Simulation summary

Within optB88-vdW//rev-vdW-DF2, the reaction Sc(acac)3* → Sc(CH3C(O)CHC(CH2)O)(acac)2* + H* on Al/Sc-terminated Al3Sc(111) precovered with 2.5 CH3CH(CH2)CH3 per nm² (2.03 nm² cell, acac: acetylacetonate) (remark: the same calculation in rev-vdW-DF2 missed its lab check on clean surfaces' barriers) is found to have an activation energy (Ea) relative to the adsorbed reactant state of 1.09 eV and a TS energy vs. gas-phase reactant of -1.75 eV. a free-standing (201) slab of antipolar orthorhombic (Pbca) HfO2 with 8 cation layers (hkl in the 10.0 × 5.2 × 5.0 Å cell setting, 3 H2O/74 Å² adsorbed on each face) was studied in one-shot HSE06 on r2SCAN+rVV10 orbitals and geometries (remark: not checked against measurements; sensitive to the arrangement of H; the k-mesh can miss a band edge), where its ionization energy (IE) on the side with the higher vacuum energy equals 7.93 eV, its ionization potential (IP) at the face with the lower vacuum level equals 7.56 eV, its depth of the conduction band minimum below the higher of the two surface vacuum levels equals 1.91 eV, its electron affinity (E_vac − EC), lower-E_vac surface equals 1.54 eV and its computed band gap Eg (counting any surface states) equals 6.0 eV. the gas-phase dissociative ionization e⁻ + Co(tBu-dad)2 → Co(tBu-dad)⁺ + tBu-dad + 2 e⁻ (tBu-dad: 1,4-di-tert-butyl-1,4-diazabutadiene) was studied in ωB97M-V//ωB97X-D3(BJ) (remark: not checked against measurements; spin-contaminated), where its 0 K thermochemical threshold energy equals 8.62 eV. SiCl4 adsorbed on Si-terminated C54-TiSi2(111) precovered with 8.8 Br per nm² (1.36 nm² cell) was studied in r2SCAN+rVV10//rev-vdW-DF2 (remark: the same calculation in rev-vdW-DF2 missed its lab check on clean surfaces; the surface itself rearranges; the layer has a lower arrangement that the search missed; may include a further rebuilding of the surface; the layer is metastable), where its adsorption energy E_ads (negative = bound) equals -0.41 eV and its adsorption energy relative to that on the clean surface (positive = destabilized) equals -0.02 eV. Within PBEsol, the band of the C-H stretch of CH bonded to two C and Ru (5 modes per cell) at the reacting site after the step N-H* + RuCp2 → N-Ru(C5H5)* + CpH on β-Si3N4(0001) covered with NH2 (6.0 nm⁻²) and NH (6.0 nm⁻²) (1.5 nm² per periodic cell) (remark: the product may have lower forms) is found to have an average length of the stretching bonds of 1.092 angstrom. An O atom (bonded to 2 Ga and 2 Zn; 2.78 Å from the defect) at an O vacancy holding two H (charge +2; as one H on metal and a hydroxyl; the missing O was bonded to 4 Zn; nearest metals Zn at 1.9 Å, Zn at 2.0 Å, Zn at 2.4 Å, Zn at 2.7 Å and Zn at 3.5 Å) in amorphous Ga-Zn oxide (Ga:Zn = 1:5) was studied in HSE06 on r2SCAN geometries (remark: such values missed their lab check; a learned potential made the glass), where its electric quadrupole coupling constant C_Q of the O-17 nucleus equals -2.84 MHz. H_i in a-In-W-Zn-O (In:W:Zn = 3:1:2) (charge +1, hydroxyl O bonded to Zn at 2.03 Å and In at 2.24 and 2.40 Å, next O at 2.33 Å from H) was studied in r²SCAN (remark: a learned potential made the glass; this method's wavenumbers just missed their lab check), where its ω(O-H), harmonic stretch equals 3658 1/cm, its d_O-H equals 0.972 angstrom and its net Bader charge of H equals 0.61 e. Within r²SCAN, grain boundary diffusion of Ir along the Σ5 (310)[001] symmetric tilt grain boundary in fcc Rh (remark: this method missed its lab check) is found to have an E_seg relative to the most stable bulk Rh site (negative = bound) of -0.05 eV.